DFT results

- monoclinic ScAgTiSeS3 (#12): optB88-vdW (remark: doubtful: it includes the strain energy of another functional's geometry) alloy formation enthalpy from the Imma parent compounds ScAgTiS4 and ScAgTiSe4 5.540 meV/atom